First-principles data

## spinel Ag2MoO4
r²SCAN results
elastic constant (C11): 96.8 GPa
elastic constant (C12): 78.4 GPa
elastic constant (C44): 12.9 GPa

## NbMo2Te6 [C2/m]
HSE results
calculated band gap: 0.0 eV

## Na6Ca3Mn(CO3)6F2 [P1, No. 1]
r2SCAN+U results
volume: 12 Å³/atom

## HgInTeI [P3m1, No. 156]
r2SCAN+rVV10 results
electrons per atom (filled shells, Hg 5d): 10
band centre from the valence band top (filled shells, Hg 5d): -6.70 eV
electrons per atom (filled shells, In 5s): 1.3
band centre from the valence band top (filled shells, In 5s): -5.56 eV
electrons per atom (filled shells, In 5p): 1.9
electrons per atom (filled shells, Te 5s): 1.7

## Sc4Rh2ZnGa [R-3m]
r²SCAN results
wavelength (dip in reflectance): 530 nm
reflectance (dip in reflectance): 28 %

## RbLiCdSe2 [I-4m2, No. 119]
HSE results
calculated least direct gap: 2.47 eV
calculated band gap with spin-orbit coupling: 2.39 eV

## Na3Ag3MgBr8 [R-3m]
r2SCAN+rVV10 results
electrons per atom (filled shells, Ag 4d): 9.9
band centre from the valence band top (filled shells, Ag 4d): -1.86 eV
electrons per atom (filled shells, Br 4p): 5.7
band centre from the valence band top (filled shells, Br 4p): -2.26 eV

## Mg8CuGa2 [C2/m]
r²SCAN results
width of hyperbolic range: 0.00 eV
mean interband ε2 from 800 to 2500 nm: 52

## MgScZrS4 [Imma, No. 74]
r²SCAN results
calculated band gap: 0.0 eV

## Cr4InAlC2 [P-6m2]
r²SCAN results
mean Bader charge (Cr): 0.90 e
mean Bader charge (In): -0.39 e
mean Bader charge (Al): 0.01 e
mean Bader charge (C): -1.61 e

## Ag8TiSe6 [Pmn21, No. 31]
r²SCAN results
hole mass (along b): 0.79 m_e
hole mass (along c): 1.1 m_e
hole mass (along a): 1.3 m_e

## Ba3Zn2As2P2 [C2/m, No. 12]
r2SCAN+rVV10 results
reflectance (450 nm): 40 %
reflectance (550 nm): 38 %
reflectance (633 nm): 35 %
reflectance (650 nm): 34 %